{"formula": "zeta-niobia", "case": "Nb-site In (In(Nb))", "xc": "DD-RSH-CAM", "displacement of In from the lattice site in charge state 0 [Å]": 0.11}